* glassy InGaZnO₄, O atom (bonded to 2 In and 1 Ga; 3.69 Å from the defect) at interstitial H (charge +1; as a hydroxyl; nearest metals Ga at 2.5 Å, Zn at 2.5 Å, Zn at 2.7 Å, Ga at 2.7 Å and Ga at 2.8 Å): LAK on r2SCAN geometries (remark: such values missed their lab check; a learned potential made the glass; includes a lasting rearrangement of the glass) ¹⁷O quadrupolar coupling constant C_Q 3.74 MHz